Computed values

Compound; Space group; System; Method; Remark; Result
(2×1)-reconstructed Si(100) surface with one Si–OH and one Si–H per dimer, all Si–OH on the same side of the row; -; "Cl atom (in BCl2; bonded to B; one of 2 alike) of reacted BCl3 (split into BCl2HO (with OH from the slab, with no bond to the surface) and Cl (on Si)), adsorbate coverage of 0.85 per nm²"; r2SCAN+rVV10; other products may be lower; "chlorine–boron bond length 1.76 Å; height above the topmost non-hydrogen atom of the adsorbate-free surface 2.5 Å"
low-density non-crystalline InGaZnO4 (mass density 4.75 g/cm³); -; "O atom (bonded to 3 In and 1 Zn; 3.38 Å from the defect) at an O vacancy holding one H (charge -1; as H on metal; the missing O was bonded to 1 In, 1 Ga and 1 Zn; nearest metals In at 1.7 Å, Zn at 1.8 Å, Ga at 2.3 Å, In at 3.7 Å and In at 4.2 Å)"; LAK on r2SCAN geometries; "such values missed their lab check; a learned potential made the glass; metals trap two of the electrons, and in HSE06 such forms are almost never as stable as charge +1"; ¹⁷O C_Q 2.16 MHz
unsupported (001) nanosheet comprising 2 cationic layers of orthorhombic Pca21-HfO2; -; polar c axis, in-plane lattice parameters relaxed, as-cut surface areas, clean surfaces, faces labeled by the as-cut polarization; HSE06 on r2SCAN+rVV10 geometries; not checked against measurements; E_rel of the parent crystal (reference: bulk monoclinic P21/c) 72.4 meV per cation
β-Ga2O3; C2/m; F on O's site next to a vacancy of Ga, in its lowest form at each charge; HSE06 hybrid DFT; not checked against measurements; "charge-state -1 relaxation volume, Fermi level pinned to the valence band edge -3.1 Å³; relaxation volume in charge state -1 with the Fermi level at the conduction band minimum -10.5 Å³"
the aqueous oxidation of the Ge-Si bond of Ge(OSiH3)3-SiH3 (a cluster model of SiGe under its native oxide) by HO2⁻; -; 3 further explicit waters, etchant at 1 mol/L, multistep oxidation; PBE0-D3(BJ)/SMD//B3LYP-D4; "this method missed its lab check; another path, with a much lower barrier, may be taken instead; ωB97M-V's barriers for Ge and SiGe are far above those from measured etch rates"; "overall free-energy barrier ΔG‡ (25 °C, largest climb from the reactants or any earlier minimum) 39.1 kJ/mol; log10 of the per-bond transition state theory rate in s⁻¹ at 25 °C in 1 M etchant 5.9"
C2H6 adsorbed on the Ir(211) surface; -; -; detailed balance with unit sticking on r2SCAN+rVV10//rev-vdW-DF2; the same calculation in rev-vdW-DF2 missed its lab check on binding energies; "log10 of the thermal desorption rate constant k_des in s⁻¹ at 200 °C 8.7; log10 of the thermal desorption rate constant k_des in s⁻¹ at 300 °C 9.7; log10 of the thermal desorption rate constant k_des in s⁻¹ at 400 °C 10.4"
the gas-phase ion-pair formation e⁻ + Ta(vinyl)Cl4 → Ta(vinyl)Cl3⁺ + Cl⁻ + e⁻; -; -; B2GP-PLYP-D3(BJ)//ωB97X-D3(BJ); not checked against measurements; thermochemical reaction threshold ΔE(0 K) 7.03 eV
Ta2AlC; P63/mmc; interstitial W; optB86b-vdW on r2SCAN geometries; not checked against measurements; heat of solution of W from bulk tungsten 3.10 eV
Ca5Au3; I4/mcm; structure optimized with r2SCAN; r2SCAN + SOC; -; "product of bulk resistivity and electron mean free path for current along a, with constant mean free path 30.9 ×10⁻¹⁶ Ω m²; ρλ along the c axis at constant λ 33.3 ×10⁻¹⁶ Ω m²; ρ0λ from the directionally averaged conductivity in the constant-mean-free-path approximation 31.7 ×10⁻¹⁶ Ω m²"
amorphous In-Ga-Zn oxide (In:Ga:Zn = 2:1:3); -; "Zn atom (neighbours O at 1.89, 1.99, 2.02 and 2.04 Å; nearest metal In at 3.03 Å; 5.02 Å from the defect) at an O vacancy holding one H (charge 0; as H on metal; the missing O was bonded to 2 In and 2 Zn; nearest metals Zn at 1.9 Å, In at 2.0 Å, Zn at 2.0 Å, In at 2.5 Å and In at 3.5 Å)"; r2SCAN meta-GGA; "a learned potential made the glass; it may ionize in a larger cell; this form is never the stable one in HSE06"; "s-orbital spin population in the atom's PAW sphere 0.006 electrons; p spin population ρp inside the atom's PAW sphere 0.005 electrons; local d spin magnetization in the PAW sphere 0.000 electrons"
Si2N2O; Cmc21; N on O's site, charge 0, spin 1/2, about Cs symmetry, nucleus: Si with 1 O at 1.62 Å and 3 N at 1.72 Å, 4.17 Å from the atom with the most spin, mean of 2 alike; HSE06 hybrid DFT; the isotropic part lacks core polarization; "²⁹Si HFC Axx (principal value of smallest magnitude) -3.76 MHz; intermediate-magnitude principal value of the ²⁹Si hyperfine tensor -3.95 MHz; ²⁹Si principal hyperfine coupling constant of largest magnitude -5.79 MHz"
corundum (Al2O3); -; P incorporated on the Al sublattice (P(Al)), net charge 0 e; r2SCAN meta-GGA; -; "average net Bader charge of 3 oxygen atoms at a distance of 1.7 Å from the defect centre -1.61 e; average net Bader charge of 3 oxygen atoms at a distance of 2.4 Å from the defect centre -1.61 e; Bader charge of one Al atom 2.8 Å from the defect center 2.52 e; average net Bader charge of 3 aluminum atoms at a distance of 2.9 Å from the defect centre 2.51 e; average net Bader charge of 3 oxygen atoms at a distance of 3.1 Å from the defect centre -1.67 e; average net Bader charge of 2 aluminum atoms at a distance of 3.2 Å from the defect centre 2.51 e"
gas-phase reaction SeMeI → SeMe + I; -; -; a collision-limit estimate on PBE0-D3(BJ); "not checked against measurements; spin-orbit coupling is treated only roughly"; "maximum possible log10 k∞ at 200 °C, k∞ in s⁻¹ -3.9; maximum possible log10 k∞ at 300 °C, k∞ in s⁻¹ -0.5; maximum possible log10 k∞ at 400 °C, k∞ in s⁻¹ 1.9"
non-crystalline SiO2 with 4.1 surface OH groups per square nanometer; -; "reaction O-[C5H13O2Si]* + HfI4 → O-HfI3* + [C5H13O2Si]I at a full inhibitor layer of trimethoxy(propyl)silane (bound by Si(nPr)(OMe)3 + H* → SiC5H13O2* + CH4O; 2.8 per nm²), less one molecule per cell,, supercell area 1.45 nm², p_gas = 10 Pa"; transition-state theory on optB88-vdW//r2SCAN+rVV10; "not checked against measurements; one patch of a glass that a learned potential made; the slab has a lower form; with estimated vibrations"; log10 of the first-order rate constant for reaction of the adsorbed species, in s⁻¹, at 250 °C -7.2
gas-phase dissociative electron attachment e⁻ + CF3CHFCHF2 → CHF2CHF⁻ (as loosely held pieces) + CF3; -; parent molecule: 1,1,1,2,3,3-hexafluoropropane; ωB97M-V//ωB97X-D3(BJ); not checked against measurements; thermochemical reaction threshold ΔE(0 K) 2.21 eV
Mo(CH3C(CH2)(CH3)N)((CH3)3CN)(N(CH3)2)2 adsorbed on Si-terminated tetragonal MoSi2(112); -; -; rev-vdW-DF2; -; "q_ads (Bader) -1.20 e; work-function difference between the surface with and without the adsorbate, one adsorbate per 1.65 nm² -1.45 eV; upper end of the adsorbate's harmonic vibrational spectrum 3043 cm-1"
aluminum cluster (n = 4) on a bare GaN(10-10) substrate; -; minimum-energy configuration found, non-reacted with the surface; HSE06+D3(BJ)//r2SCAN+rVV10; "the same calculation in r2SCAN+rVV10 missed its lab check; the program warned about an electronic state"; "average adatom–adatom binding energy per atom of the cluster, isolated-adatom reference (positive = attractive) 0.63 eV; Eb = (E_slab + n E_atom − E_cluster/slab)/n 3.67 eV; fragmentation energy into adsorbed clusters of 2 and 2 atoms 1.18 eV"
H-terminated GaP(001)-(2×2); -; reaction CH3(g) + H* → CH4(g) (abstraction by a radical) at a surface P atom, one hydrogen atom per dimer, 1.18 nm² surface cell; r2SCAN+rVV10; -; "ZPE contribution to the adsorption energy of the precursor state before reaction 0.04 eV; zero-point correction to ΔE_rxn, from the separated reactants to the separated products 0.17 eV"
vacuum-separated Hf0.5Zr0.5O2 (101) slab containing 6 cation planes and constructed from the tetragonal structure (space group P42/nmc); -; indexed on a 3.6 × 3.6 × 5.2 Å cell, Hf and Zr in alternate planes, bare, doped with 1 Si for Hf per 45 Å² cell, dopants in the second cation layer; r2SCAN+rVV10; not checked against measurements; "Si solution energy E_sol (α-cristobalite as source, monoclinic HfO2 as by-product) 0.685 eV per Si; dopant-induced shift in the vacuum-level step ΔE_vac (dopant side minus far side) 0.18 eV"
non-crystalline In–Ga–Zn oxide with [In]:[Ga]:[Zn] = 1:3:2; -; "Zn atom (bonded to 4 O; 2.49 Å from the defect) at an O vacancy holding two H (charge +2; as one H on metal and a hydroxyl; the missing O was bonded to 2 Ga and 1 Zn; nearest metals Ga at 1.9 Å, Ga at 2.0 Å, Zn at 2.9 Å, Ga at 3.3 Å and Ga at 3.3 Å)"; LAK on r2SCAN geometries; "such values missed their lab check; a learned potential made the glass; the sign means little, as η is near 1"; ⁶⁷Zn NQCC (C_Q) -11.7 MHz
clean Rh(111); -; "F atom (bonded to Ta, and to Rh of the surface; one of 2 alike) of intact adsorbed TaF5, adsorbate coverage of 1.01 per nm²"; r2SCAN+rVV10; -; "fluorine–tantalum bond length 1.99 Å; bond length between adsorbate F and surface Rh 2.20 Å; height above the topmost non-hydrogen atom of the adsorbate-free surface 2.2 Å"
Cu3Sn; P63/mmc; structure optimized with r2SCAN; r2SCAN + SOC; -; average carrier speed at the Fermi level 10.8 ×10⁵ m/s
bare rutile TiO2(110); -; reaction Ti(CH3COO)* + CH3COOH(g) → Ti(CH3COO)2* + H* (on O) at a top Ti atom (originally bonded to 5 O), 1.15 nm² cell; ωB97M-V//r2SCAN+rVV10; "not checked against measurements; a state may be metastable; sensitive to the slab's thickness"; ΔE of ligand uptake -0.86 eV
an N dangling bond (backed by three Ga) near the interface of Al2O3 on GaN(0001); -; 1.1 Å into the GaN from interface 2, the N face, (000-1), of GaN against Al2O3, total charge 0, reaction: among the atoms of N• + H2, a step that breaks N-H and forms N-H; r2SCAN+rVV10 + transition-state theory with a kT/h prefactor; "one path at one site in one model; a more direct path may be much lower; not checked against measurements"; "log10 kf (kf in s⁻¹, ZPE-corrected) at 125 °C 6.1; log10 kf (kf in s⁻¹, ZPE-corrected) at 400 °C 9.1; log10 kr (s⁻¹, ZPE-corrected, T = 125 °C) 6.1; log10 kr (s⁻¹, ZPE-corrected, T = 400 °C) 9.1"
Rh-rich APB in CsCl-structure RhAl, boundary plane (1 0 0), APB vector 1/2[1 -1 1]; -; -; DFT (PBEsol); not checked against measurements; antiphase boundary energy at the chemical potential of elemental Al 4.354 J m-2
bare MgO(100) surface; -; reaction Mg* + WF6(g) → [1 W in Mg's place, with 4 F adsorbed]* + MgF2(g) at a top Mg atom (originally bonded to 5 O), A = 1.41 nm² per surface cell; HSE06-D3(BJ)//r2SCAN+rVV10; "not checked against measurements; the new atom lies far from the old one's site"; ΔE_conv -0.99 eV
COOH adsorbed on the Pt(111) surface; -; -; rev-vdW-DF2; -; "q_ads (Bader) -0.09 e; work-function difference between the surface with and without the adsorbate, one adsorbate per 1.29 nm² -0.10 eV; upper end of the adsorbate's harmonic vibrational spectrum 3544 cm-1"
β-Si3N4(0001) with 6.0 NH2 and 6.0 NH per nm², after adsorbing 4.0 HCl per nm²; -; reaction HCl(g) → HCl(surface, split or whole), A = 1.50 nm² per surface cell; HSE06//r2SCAN+rVV10; not checked against measurements; "mean ΔE_rxn from zero up to this coverage -0.86 eV; mean ΔE_rxn from 2.7 nm⁻² up to this coverage -0.56 eV"
clean Ru(0001); -; "reaction [C2H3O2]* + Hf(MeCp)2Me(OMe) → Me* + [C2H3O2]Hf(MeCp)2(OMe)* (Hf(MeCp)2Me(OMe) = methoxo(methyl)bis(methylcyclopentadienyl)hafnium) at a full inhibitor layer of acetic acid (bound by AcOH → C2H3O2* + ½ H2; 7.6 per nm²), slab cell with a surface area of 1.57 nm²"; r2SCAN+rVV10; "not checked against measurements; from a constrained structure, not a true saddle"; "apparent barrier (transition state vs. separated reactants) 3.79 eV; energy barrier with respect to the adsorbed state 4.40 eV"
Pd5Pb3; C2/c; r2SCAN-optimized geometry, lattice parameters a > b > c; PBEsol + Boltzmann transport with a constant mean free path; the same calculation in r2SCAN missed its lab check; orientationally averaged weak-field ordinary Hall coefficient at 295 K 0.057 ×10⁻¹⁰ m³/C
the gas-phase dissociation IrClBr → IrCl + Br; -; -; ωB97M-V//ωB97X-D3(BJ); "not checked against measurements; includes a large, rough spin-orbit shift"; dissociation energy at 0 K 3.31 eV
dissociation of adsorbed PtF5 into adsorbed PtF4 and an adsorbed F atom on Si-terminated PtSi(011) (axes b < a < c); -; -; rev-vdW-DF2; "this method missed its lab check; the path may rise further; only an estimate, as no saddle converged; further bonds break past the saddle; the top lies below the separated reactants or products"; forward barrier Ea,fwd, referenced to the adsorbed reactant -0.01 eV